| formula | symmetry | case | method | remark | result |
|---|---|---|---|---|---|
| TiNbN2 | P4/mmm | +3% shear strain between [110] and [001] | PBEsol | - | density of states within about 0.2 eV of the Fermi level 0.462 states/eV per atom; mean Fermi velocity 7.666 10⁵ m/s; energy relative to the unstrained cell 4.092 meV/atom; shear stress 4.196 GPa |
| TiPd | #221 | cell parameters taken from HfPd | r2SCAN | - | density of states within about 0.2 eV of the Fermi level 1.532 states/eV per atom; mean Fermi velocity 2.910 10⁵ m/s; spin polarisation near the Fermi level 52.58 %; largest spin moment on one atom 0.834 μB |
| TaWC$_{2}$ | #123 | (100) in-plane biaxial strain of +2.4% | PBE | - | density of states within about 0.2 eV of the Fermi level 0.435 states/eV per atom; mean Fermi velocity 7.699 10⁵ m/s; mean in-plane stress, positive in tension 14.38 GPa |
| TiWC | #156 | at p = 2.5 GPa | PBE | - | density of states within about 0.2 eV of the Fermi level 0.323 states/eV per atom; mean Fermi velocity 2.178 10⁵ m/s |
| stannic selenide (SnSe$_{2}$) | #194 | - | PBE+D3(BJ) | - | density of states within about 0.2 eV of the Fermi level 0.403 states/eV per atom; energy relative to the octahedral (1T) structure 195.9 meV/atom |
| CuGaS2 | R-3m | +1.5% biaxial strain in the (0001) plane | r2SCAN | - | density of states within about 0.2 eV of the Fermi level 0.286 states/eV per atom; mean Fermi velocity 3.879 10⁵ m/s; energy relative to the unstrained cell 4.217 meV/atom; mean in-plane stress, positive in tension 2.922 GPa |
| Ni2MgGe | Fm-3m | on the lattice of Ni2MgSn | PBE | - | density of states within about 0.2 eV of the Fermi level 0.632 states/eV per atom; mean Fermi velocity 5.015 10⁵ m/s; largest spin moment on one atom 0.000 μB |
| L12 Pt$_{3}$Zn | #221 | - | r2SCAN | - | density of states within about 0.2 eV of the Fermi level 0.816 states/eV per atom; mean Fermi velocity 4.708 10⁵ m/s |
| MoHf$_{3}$N$_{4}$ | #166 | at p = 1.5 GPa | r2SCAN+D3(BJ) | - | density of states within about 0.2 eV of the Fermi level 0.398 states/eV per atom |
| NiAsSe3 | C2/m | -3.6% biaxial strain in the (001) plane | rev-vdW-DF2 | - | density of states within about 0.2 eV of the Fermi level 0.614 states/eV per atom; energy relative to the unstrained cell 13.70 meV/atom; mean in-plane stress, positive in tension -3.213 GPa |
| cubic perovskite SrNbO$_{3}$ | - | uniaxial ε_[110] = -1.5%, ε$_{⊥}$ = 0 | WC | doubtful | density of states within about 0.2 eV of the Fermi level 0.243 states/eV per atom |
| Ba4AlSn3 | Pmm2 | +3.6% biaxial strain in the (001) plane | RPBE | - | density of states within about 0.2 eV of the Fermi level 0.448 states/eV per atom; energy relative to the unstrained cell 17.74 meV/atom; mean in-plane stress, positive in tension 1.832 GPa |
| TiNiSi$_{2}$ | #31 | - | AM05 | - | density of states within about 0.2 eV of the Fermi level 0.348 states/eV per atom |
| AuSn$_{2}$Sb$_{2}$ | #21 | -2.25% uniaxial deformation along [100] | PBEsol | - | density of states within about 0.2 eV of the Fermi level 0.484 states/eV per atom; energy relative to the unstrained cell 2.041 meV/atom; uniaxial stress, positive in tension -1.244 GPa |
| ZrCr$_{4}$N$_{5}$ | #139 | - | LDA | - | density of states within about 0.2 eV of the Fermi level 0.840 states/eV per atom; spin polarisation near the Fermi level 26.95 %; largest spin moment on one atom 1.892 μB |
| TaCr$_{2}$MoN$_{4}$ | #25 | - | PW91 | - | density of states within about 0.2 eV of the Fermi level 0.489 states/eV per atom |